GeZrO4 (space group Pc) was studied in r²SCAN (remark: doubtful), where its orientationally averaged effective hole mass (harmonic average) equals 3.443 mₑ.

CsKTeCl6 (space group F-43m) (+3% biaxial strain in the (111) plane) was studied in GGA-PBE, where its orientationally averaged effective hole mass (harmonic average) equals 2.574 mₑ, its E(ε) − E(0) equals 1.017 meV atom⁻¹ and its average in-plane stress (σxx + σyy)/2 (tensile > 0) equals 0.412 GPa.